Simulation summary

formula	symmetry	case	functional	remark	result
NbNi3	Pmmn	(021) surface, no spin	r2SCAN	-	surface energy 2.6 J/m²
Mo2Ga2C	P63/mmc	-	r2SCAN	-	mean atomic volume 14 A^3/atom
TaAlB4	P6/mmm	-	r2SCAN	-	incompressibility 239 GPa
(123) Ca6Pd5 surface	Immm	-	r2SCAN	-	E_vac − EF 2.9 eV
(001) YPt8P2 surface	C2/m	-	RPBE	-	DFT-RPBE adsorption energy E_ads of H -0.07 eV; DFT-RPBE adsorption energy E_ads of S -0.618 eV; ΔE_H* − ΔE_S* (RPBE) 0.55 eV
Cd7SnSi8As4P12	P1	-	r²SCANh	-	D_calc 4.25 g/cm3; energy relative to the most stable decomposition products 59 meV atom⁻¹
CrSi23O48	P1	-	r2SCAN	the magnetic order is undecided	magnetization M 0.0 μ_B/atom
Na3Co(CO3)(PO4)	P21/m	-	r²SCAN+U	-	computed electronic band gap 3.7 eV
palladium iodate (Pd(IO3)2)	Pbca	scheme: MBD-FI, parts: layers	HSE06+TS (on r²SCAN+rVV10's structures)	-	exfoliation energy per unit area (HSE06+TS-vdW) 38.8 meV Å⁻²
Ta4BeB3	Pmm2	-	r2SCAN	-	computed electronic band gap 0.0 eV
NdSbSe	P4/nmm	-	r²SCAN+rVV10	-	ΔEf -1.7 eV/atom
Au2CdZn	P4/mmm	neutral Zn vacancy, Zn-rich	r2SCAN	-	formation energy 0.5 eV
MgMnN2	R-3m	-	r²SCAN+rVV10	-	computed electronic band gap 1.2 eV
Nb13V26C26O	R-3	treated as non-magnetic	r2SCAN	-	computed electronic band gap 0.0 eV
Cu2HgSnTe4	I-42m	interstitial Li	a hydrogen-like model (on r²SCAN's band mass)	a hydrogen-like estimate	donor ionisation energy (EC − ED) 0.01 eV; deepest defect level measured from the nearest band edge 0.01 eV
NiIrCl6	P-31c	-	r²SCAN+rVV10	-	barrier height for layer gliding 1.67 meV Å⁻²